Simulation summary

According to SevenNet-0 (machine-learned potential), Pb5HgSe4Te2 (P-6m2, hexagonal) has an energy of formation of -0.4 eV/atom.
At the HSE level, MnInCd (Pmmm, orthorhombic) shows a net moment of 0.0 μB/atom.
At the GGA-PBEsol level, LaTaO4 (I41/a) (+1.2% biaxial strain in the (001) plane) shows an energy relative to the unstrained cell of 3.125 meV/atom and a mean in-plane stress, positive in tension of 2.960 GPa.
At the GGA-PBEsol level, CdGa2Se2Te2 (C2, monoclinic) (with the lattice vectors of MgGa2Se2Te2) (remark: doubtful) shows a static permittivity of 12.
According to r²SCAN, Ni7Al (I4/mmm) (+1.5% biaxial strain in the (100) plane) (remark: without LO-TO splitting) has a top optical phonon of 339 cm-1.
At the BLYP level, TiTaIn2 (P4/mmm, tetragonal) shows a density of states within about 0.2 eV of the Fermi level of 0.614 states/eV per atom.
At the GGA-PBEsol level, Ga2NSb (Pmc2_1, orthorhombic) (under an applied pressure of 2 GPa) shows a lowest optical phonon at the zone centre (negative if imaginary) of 31.97 cm⁻¹.
At the r²SCAN level, YLuPSbO8 (I-4m2, tetragonal) shows a density of 5.749 g/cm³, a mean distance to the nearest neighbour of 1.798 Å, a lattice constant a of 7.036 Å, a lattice constant c of 6.356 Å and a mean distance from the Sb site to its 4 nearest neighbours of 1.859 Å.
At the HSE level, CsSbBr6 (R-3) shows a calculated smallest direct gap of 2.243 eV.
At the WC level, TiCr5 (C2/m, monoclinic) shows a volume of 12 Å³/atom.
According to GGA-PBEsol, LiNO3 (lithium nitrate) (R32, rhombohedral) has a density of 2.278 g/cm³, a mean distance to the nearest neighbour of 1.441 Å, a lattice constant a of 4.665 Å, a lattice constant c of 8.000 Å and a mean distance from the Li site to its 6 nearest neighbours of 2.179 Å. As measured, LiNO3 (R-3c) has a density of 2.36 g/cm³.
According to GGA-PBEsol, Ba2CN2O (R-3m, rhombohedral) has a volume of 20 Å³/atom.
At the HSE level, Ag2ZnSiSTe3 (Cm, monoclinic) shows a volume of 28 Å³/atom.
At the WC level, Zn2Sc2Zr (I4/mmm, tetragonal) shows a density of states within about 0.2 eV of the Fermi level of 0.951 states/eV per atom.
According to GGA-PBEsol, Na3ZnF6 (C2/m, monoclinic) has an elastic Debye temperature of 320.2 K.
At the AM05 level, ScNbO4 (scandium niobate) (Cmc2_1, orthorhombic) (+2.4% equibiaxial strain in (001)) shows an energy relative to the unstrained cell of 12.78 meV/atom and a mean in-plane stress, positive in tension of 6.465 GPa.
According to SG4, V2WMo (Fm-3m) (at 3 GPa) has a lowest optical phonon at the zone centre (negative if imaginary) of 199.8 cm⁻¹.
According to DFT-LDA, Co4PtNi (P6/mmm) has a density of states within about 0.2 eV of the Fermi level of 1.220 states/eV per atom, a spin polarisation near the Fermi level of -77.09 % and a largest spin moment on one atom of 1.712 μB.
At the r2SCAN+D3(BJ) level, NaBiSeTe (R3m, rhombohedral) shows a volume of 29 Å³/atom.
According to SCAN, KBa2ReO6 (Fm-3m, cubic) has a volume of 16 Å³/atom.
At the DFT-LDA level, KSe8 (I4/mmm, tetragonal) (remark: without LO-TO splitting) shows a top optical phonon of 339 cm-1.
According to RPA@PBEsol, VCo2Al (Fm-3m) (remark: doubtful: it includes the strain energy of another functional's geometry) has an energy of formation of -0.4 eV/atom.
At the DD-r2SCANH level, K2BeGeTe4 (I-4) (+3% biaxial strain in the (001) plane, other dimensions held) shows a calculated band gap of 1.9 eV.
At the r²SCAN level, K4Cu4SeS3 (Imm2, orthorhombic) (under biaxial strain of +2.4% in the (010) plane, other dimensions fixed) shows a lowest optical phonon at the zone centre (negative if imaginary) of 56.83 cm⁻¹.